First-principles data

crystal & space group & case & experiment & functional & remark & result \\
\hline
TiIrCoCu & F-43m & - & - & WC & doubtful & spin polarization ratio near the Fermi energy -37.09 % \\
Mn$_{3}$Si & Pm$\bar{3}$n & - & Mn3Si (DO3, Fm-3m): ordered moment = 0.19 μB (for Mn, A,C site) & WC & - & spin polarization ratio near the Fermi energy 40.80 %; largest atomic spin magnetic moment 0.682 μ_B \\
Ni$_{3}$Fe & Pmmn & -2% biaxial strain in the (001) plane & unstrained Fe0.25Ni0.75 (Pm-3m): ordered moment = 3.1 μB (single crystal, for Fe, 300 K, atomically ordered, neutron scattering) & PBEsol & - & spin polarization ratio near the Fermi energy -57.81 %; largest atomic spin magnetic moment 2.676 μ_B; strain-induced change in total energy 10.50 meV/atom; mean biaxial stress (tension positive) -8.545 GPa \\
CrMoPt$_{6}$ & P$\bar{6}$m2 & - & - & PBEsol & - & spin polarization ratio near the Fermi energy 28.44 %; Voigt–Reuss–Hill shear modulus 92.71 GPa; Young's modulus (Voigt–Reuss–Hill average) 250.1 GPa; C$_{11}$ 436.7 GPa; C$_{12}$ 196.6 GPa; C$_{13}$ 199.8 GPa \\
SrCrF$_{6}$ & Fm$\bar{3}$m & - & - & r²SCAN & - & spin polarization ratio near the Fermi energy 100 %; largest atomic spin magnetic moment 1.779 μ_B \\
RuNi2Pt2Pd & I-4m2 & - & - & HSE06 & doubtful: the cells may be in different spin or electronic states, so their differences needn't come from the stated change & spin polarization ratio near the Fermi energy -6.07 %; largest atomic spin magnetic moment 1.467 μ_B \\
Cu6Fe2ZrS8 & P-4m2 & - & - & PBEsol & not the ground state & spin polarization ratio near the Fermi energy 22.28 %; largest atomic spin magnetic moment 2.174 μ_B \\
MnCo$_{2}$Al & P4/mmm & - & - & mBEEF & - & spin polarization ratio near the Fermi energy 40.21 %; largest atomic spin magnetic moment 3.205 μ_B \\
CoO & F$\bar{4}$3m & spins parallel & - & PBEsol & doubtful & spin polarization ratio near the Fermi energy 7.44 % \\
CaCuCl$_{6}$ & R$\bar{3}$ & - & - & GAM & - & spin polarization ratio near the Fermi energy 14.66 %; largest atomic spin magnetic moment 0.361 μ_B \\
CeCu3B & Pm-3m & on the lattice of CeRh3B & - & r²SCAN & - & spin polarization ratio near the Fermi energy 86.49 % \\
CsRb$_{3}$Mn$_{2}$Sb$_{4}$ & Amm2 & - & - & r²SCAN & - & spin polarization ratio near the Fermi energy 73.14 %; largest atomic spin magnetic moment 3.856 μ_B \\
GaCoF6 & R-3 & -1.5% uniaxial strain along [0001] & - & v2-sregTM & - & spin polarization ratio near the Fermi energy -99.98 %; largest atomic spin magnetic moment 3.195 μ_B \\
Hf$_{3}$VS$_{8}$ & R$\bar{3}$m & - & - & MN15-L & - & spin polarization ratio near the Fermi energy 92.65 % \\
Sr2Ni4Si3 & I-4m2 & on the lattice of Sr2Pt4Si3 & - & PBEsol & - & spin polarization ratio near the Fermi energy -9.31 %; largest atomic spin magnetic moment 0.295 μ_B \\
NaAc2FeSe6 & Fm-3m & - & - & r²SCAN & doubtful & spin polarization ratio near the Fermi energy -21.13 % \\
Pr$_{2}$Fe$_{2}$O$_{3}$Se$_{2}$ & I4/mmm & +1.5% biaxial strain in the (001) plane & - & PBEsol & - & spin polarization ratio near the Fermi energy 69.60 %; largest atomic spin magnetic moment 2.929 μ_B; strain-induced change in total energy 2.761 meV/atom; mean biaxial stress (tension positive) 2.261 GPa \\
MnTiVO$_{4}$ & Cm & +1.6% biaxial strain in the (010) plane, other dimensions held & - & r²SCAN & - & spin polarization ratio near the Fermi energy -14.31 %; largest atomic spin magnetic moment 4.384 μ_B \\
Mn$_{4}$AgC$_{2}$As & P$\bar{6}$m2 & - & - & vdW-DF-cx & - & spin polarization ratio near the Fermi energy -47.20 %; largest atomic spin magnetic moment 2.273 μ_B \\
Cs$_{2}$KTiF$_{6}$ & Fm$\bar{3}$m & -2.25% biaxial strain in the (111) plane & - & rSCAN & - & spin polarization ratio near the Fermi energy 100 %; largest atomic spin magnetic moment 0.896 μ_B \\
Rh3Co & P63/mmc & - & - & PBEsol & - & spin polarization ratio near the Fermi energy 6.95 %; largest atomic spin magnetic moment 1.913 μ_B \\
La$_{2}$MnIr$_{3}$As$_{4}$ & P$\bar{4}$m2 & - & - & r²SCAN & - & spin polarization ratio near the Fermi energy 12.53 %; largest atomic spin magnetic moment 3.875 μ_B \\
RhCo$_{2}$Cu$_{2}$Al & Imm2 & - & - & r²SCAN & - & spin polarization ratio near the Fermi energy -52.96 %; largest atomic spin magnetic moment 1.935 μ_B \\
Mn$_{6}$NiBi$_{2}$ & P$\bar{6}$2m & -2% biaxial strain in the (10-10) plane & - & optB88-vdW & doubtful & spin polarization ratio near the Fermi energy 28.54 % \\